Calculated properties

monoclinic HfO₂, defect pair of Sn on the Hf site and Nb on the Hf site, charge +1, atom: Nb with 7 O at 1.93 to 2.27 Å, part of the defect
functional: HSE06 ΔSCF on r2SCAN geometries
remark: such values missed their lab check, which had only other elements
core-level Nb 3d binding-energy shift (relative to Nb on Hf's site at charge +1): -0.11 eV